Calculated properties

Formula, Space group, Case, Theory, Remark, Result
CaAl2Se4, Cccm, "In substituting for Al, 1 in 12", r2SCAN, -, substitution energy 1.11 eV
AuCuIn, I4mm, "zinc-on-copper substitution (Zn_Cu), 1 out of 9", PBEsol, -, DOS within ~0.4 eV of E_F 0.299 states/eV per atom
K2VBr6, C2/m, -, r2SCAN, -, largest on-site spin moment 1.086 Bohr magnetons
Pd10Au2SbAs, I4/mmm, -, r2SCAN, -, volume per atom 16.6 Å3/atom
Ca5Au2 (001) surface, C2/c, film thickness 11.4 Å, HSE06, doubtful: it includes the strain energy of another functional's geometry, surface energy γ 0.61 J/m2
Ti12CO3N2, Cmm2, -, r2SCAN, -, density 4.944 g/cc; avg. NN distance r_NN 2.062 Å; cell parameter a 6.997 Å; lattice constant b 7.007 Å; cell length c 9.075 Å; mean nearest-neighbour (NN) distance of carbon for a coordination number of 6 2.089 Å
TiAlO3, Pnma, -, SCAN+rVV10, -, net magnetic moment μ 0.20 μ_B/atom
Ni5Sn, Cmmm, "(100) surface, 7.3 Å film", r2SCAN, -, DOS within ~0.2 eV of E_F 1.109 states/eV per atom; spin polarization near the Fermi level -55.74 %; largest on-site spin moment 0.540 Bohr magnetons